Q: What does PBEsol on rescaled r2SCAN geometries give for a freestanding 1.76-nm-thick (111)-oriented thin film of cubic Rh (space group #225) (thickness: 8 atomic layers, top-side adsorbate: ordered N at 8 atoms/nm², temperature: 300 K, transport direction: [10-1]) (remark: not checked against measurements; functionals differ widely on its moments)?
A: The ballistic conductance per width (Fermi level shifted by -0.2 eV) is 36.0 G₀/nm, the ballistic conductance per width (Fermi level shifted by -0.1 eV) is 37.1 G₀/nm, the ballistic conductance per width (Fermi level shifted by +0.1 eV) is 34.3 G₀/nm and the ballistic conductance per width (Fermi level shifted by +0.2 eV) is 33.3 G₀/nm.

Task: estimate the RPBE on rescaled r2SCAN geometries result for a free-standing 3.96 nm thick (110) film of CuAl2 (space group I4/mcm) (37 atomic layers, both faces Al-terminated and cut 1.35 Å above the next Al layer, 300 K, current along [1-1-1]) (remark: not checked against measurements).
Answer: ballistic conductance per width (Fermi level shifted by -0.2 eV) 40.3 G₀/nm, ballistic conductance per width (Fermi level shifted by -0.1 eV) 39.9 G₀/nm, ballistic conductance per width (Fermi level shifted by +0.1 eV) 41.4 G₀/nm and ballistic conductance per width (Fermi level shifted by +0.2 eV) 39.9 G₀/nm

Q: What does PBEsol on rescaled r2SCAN geometries give for a freestanding 0.73-nm-thick (110)-oriented thin film of cubic Au (space group #225) (5-layer slab at 300 K, current in the [1-10] direction) (remark: not checked against measurements)?
A: The ballistic conductance per width (Fermi level shifted by -0.2 eV) is 8.93 G₀/nm, the ballistic conductance per width (Fermi level shifted by -0.1 eV) is 9.06 G₀/nm, the ballistic conductance per width (Fermi level shifted by +0.1 eV) is 9.17 G₀/nm and the ballistic conductance per width (Fermi level shifted by +0.2 eV) is 9.13 G₀/nm.

Task: estimate the r2SCAN meta-GGA result for a freestanding 0.68-nm-thick (110)-oriented thin film of tetragonal WSi2 (space group #139) (3-layer slab at 300 K, current in the [1-1-1] direction) (remark: not checked against measurements).
Answer: ballistic conductance per width 7.09 G₀/nm, ballistic conductance per cross-sectional area 0.806 ×10¹⁵ S/m², ratio to the bulk's ballistic conductance per area 5.29 and ratio to the bulk's conductivity (at the same constant relaxation time) 2.71

Q: What does PBEsol on rescaled r2SCAN geometries give for a freestanding 0.73-nm-thick (111)-oriented thin film of cubic Mo (space group #229) (thickness: 8 atomic layers, top-side adsorbate: ordered H at 5.8 atoms/nm², temperature: 300 K, transport direction: [1-21]) (remark: not checked against measurements)?
A: The ballistic conductance per width (Fermi level shifted by -0.2 eV) is 5.96 G₀/nm, the ballistic conductance per width (Fermi level shifted by -0.1 eV) is 5.58 G₀/nm, the ballistic conductance per width (Fermi level shifted by +0.1 eV) is 5.23 G₀/nm and the ballistic conductance per width (Fermi level shifted by +0.2 eV) is 4.63 G₀/nm.

Task: estimate the PBEsol on rescaled r2SCAN geometries result for a freestanding 2.95-nm-thick (110)-oriented thin film of cubic AlRu (space group #221) (thickness: 14 atomic layers, top-side adsorbate: ordered N at 7.9 atoms/nm², temperature: 300 K, transport direction: [001]) (remark: not checked against measurements; functionals differ widely on its moments).
Answer: ballistic conductance per width (Fermi level shifted by -0.2 eV) 43.5 G₀/nm, ballistic conductance per width (Fermi level shifted by -0.1 eV) 44.2 G₀/nm, ballistic conductance per width (Fermi level shifted by +0.1 eV) 38.0 G₀/nm and ballistic conductance per width (Fermi level shifted by +0.2 eV) 34.5 G₀/nm

Q: What does r2SCAN meta-GGA give for a free-standing 0.69 nm thick (111) film of Al (space group Fm-3m) (3 atomic layers, with 7.3 N atoms/nm² adsorbed in an ordered layer on the top face, 300 K, current along [1-21]) (remark: not checked against measurements)?
A: The ballistic conductance per width (Fermi level shifted by -0.2 eV) is 8.24 G₀/nm, the ballistic conductance per width (Fermi level shifted by -0.1 eV) is 7.86 G₀/nm, the ballistic conductance per width (Fermi level shifted by +0.1 eV) is 6.68 G₀/nm and the ballistic conductance per width (Fermi level shifted by +0.2 eV) is 7.08 G₀/nm.

Task: estimate the PBEsol + non-self-consistent spin-orbit coupling on rescaled r2SCAN geometries result for a freestanding 0.67-nm-thick (111)-oriented thin film of cubic Ir (space group #225) (thickness: 3 atomic layers, top-side adsorbate: ordered H at 7.8 atoms/nm², temperature: 300 K, transport direction: [10-1]) (remark: not checked against measurements).
Answer: ballistic conductance per width (Fermi level shifted by -0.2 eV) 12.6 G₀/nm, ballistic conductance per width (Fermi level shifted by -0.1 eV) 12.5 G₀/nm, ballistic conductance per width (Fermi level shifted by +0.1 eV) 12.2 G₀/nm and ballistic conductance per width (Fermi level shifted by +0.2 eV) 11.9 G₀/nm

Task: estimate the RPBE on rescaled PBEsol geometries result for a freestanding 4.99-nm-thick (110)-oriented thin film of cubic AlCo (space group #221) (25-layer slab at 300 K, current in the [001] direction) (remark: not checked against measurements).
Answer: ballistic conductance per width 31.3 G₀/nm, ballistic conductance per cross-sectional area 0.477 ×10¹⁵ S/m², ratio to the bulk's ballistic conductance per area 1.02 and ratio to the bulk's conductivity (at the same constant relaxation time) 0.864

Q: What does PBEsol + non-self-consistent spin-orbit coupling on rescaled r2SCAN geometries give for a freestanding 1.75-nm-thick (100)-oriented thin film of cubic CoSi (space group #198) (32 atomic layers, both surfaces Co/Si-terminated and cut 0.87 Å above the next Co/Si plane, T = 300 K, transport along the higher-conductivity in-plane <100> direction) (remark: not checked against measurements; functionals differ widely on its moments)?
A: The ballistic conductance per width is 5.61 G₀/nm, the ballistic conductance per cross-sectional area is 0.248 ×10¹⁵ S/m², the ratio to the bulk's ballistic conductance per area is 3.34 and the ratio to the bulk's conductivity (at the same constant relaxation time) is 2.83.

Task: estimate the PBEsol + non-self-consistent spin-orbit coupling on rescaled r2SCAN geometries result for a freestanding 1.11-nm-thick (0001)-oriented thin film of hexagonal MoP (space group #187) (7 atomic layers, Mo-terminated on both sides, ordered F adlayer of 5.5 atoms/nm² on the top surface, T = 300 K, transport along [11-20]) (remark: not checked against measurements; functionals differ widely on its moments).
Answer: ballistic conductance per width (Fermi level shifted by -0.2 eV) 8.98 G₀/nm, ballistic conductance per width (Fermi level shifted by -0.1 eV) 8.80 G₀/nm, ballistic conductance per width (Fermi level shifted by +0.1 eV) 7.17 G₀/nm and ballistic conductance per width (Fermi level shifted by +0.2 eV) 6.70 G₀/nm

Task: estimate the RPBE on rescaled r2SCAN geometries result for a freestanding 0.78-nm-thick (001)-oriented thin film of tetragonal MoSi2 (space group #139) (6 atomic layers thick, terminated on each side by Si 1.29 Å above the next Mo plane before relaxation, ordered top-side F adsorption at 9.7×10¹⁴ atoms/cm², [110] transport at 300 K) (remark: not checked against measurements).
Answer: ballistic conductance per width 5.59 G₀/nm, ballistic conductance per cross-sectional area 0.549 ×10¹⁵ S/m², ratio to the bulk's ballistic conductance per area 4.74 and ratio to the bulk's conductivity (at the same constant relaxation time) 3.35